Calculations on FeZn6 (Fm-3m) with r2SCAN yield a mass density of 7.33 g cm⁻³, a decomposition energy (negative if stable) of 31 meV per atom, a cohesive energy of 1.91 eV atom⁻¹ and a DOS at EF of 0.24 per eV per atom. Calculations on Sr3Sb2O (Cmcm) with r2SCAN+rVV10 yield a mass density of 4.94 g cm⁻³, a decomposition energy (negative if stable) of 75 meV per atom, a cohesive energy of 4.10 eV atom⁻¹ and a DOS at EF of 0.15 per eV per atom. With r2SCAN, we obtain for Sc5GeTe4 (I4/m) a mass density of 5.42 g cm⁻³, a decomposition energy (negative if stable) of 27 meV per atom, a cohesive energy of 4.57 eV atom⁻¹ and a DOS at EF of 0.64 per eV per atom. Calculations on nickel sulfate (NiSO4) (Cmcm) with r2SCAN+U yield a mass density of 4.00 g cm⁻³ and a decomposition energy (negative if stable) of -102 meV per atom. In experiments on it, the density is 4.01 g/cm³ (orthorhombic, 298 K).